DFT results

GeSb4STe6 [#164]; HSE03; computed lowest direct bandgap: 0.416 eV